Simulation summary

- amorphous InGaZnO4 of low density (5.24 g/cm³), Zn atom (bonded to 3 O; 2.88 Å from the defect) at interstitial H (charge +1; as a hydroxyl; nearest metals Ga at 2.4 Å, Zn at 2.7 Å, Zn at 2.9 Å, Zn at 2.9 Å and Ga at 3.1 Å): r²SCAN (remark: not checked against measurements; a learned potential made the glass; without the cell's charged background, about 0.2 eV higher per unit of positive charge; with the core hole its sign may differ) initial-state Zn 1s binding energy relative to the average for zinc in the defect-free film 0.69 eV, change in the atom's initial-state Zn 1s binding energy on introducing the defect 0.24 eV